{"compound": "MgZr2Co3", "space_group": "No. 123", "method": "r2SCAN meta-GGA", "maximum ρλ over the transport axes [×10⁻¹⁶ Ω m²]": 43.5}